supported Sb4 cluster on low-cristobalite SiO2(101) covered with OSiMe3 at 2.4 groups/nm² and OH at 2.4 groups/nm², most stable structure located, not reacted with the substrate; r2SCAN+rVV10 (remark: this method missed its lab check; may include a change of the surface itself; includes a change of depth between the clusters); fragmentation energy into adsorbed clusters of 2 and 2 atoms 3.17 eV